| formula | case | functional | remark | quadrupole coupling C_Q of ¹⁷O [MHz] |
|---|---|---|---|---|
| amorphous InGaZnO4 (cooled at 3 K/ps) | O atom (bonded to 1 In, 1 Ga and 1 Zn; 3.83 Å from the defect) at an O vacancy with one H 3.7 Å away (charge -1; as H on metal; the missing O was bonded to 1 In, 1 Ga and 2 Zn; the metals nearest to the vacant site are Ga at 1.2 Å, Ga at 1.7 Å, Ga at 2.8 Å, Zn at 3.0 Å and In at 3.3 Å) | HSE06 on r2SCAN geometries | such values missed their lab check; a learned potential made the glass; it may ionize in a larger cell; metals trap two of the electrons, and in HSE06 such forms are almost never as stable as charge +1 | 5.24 |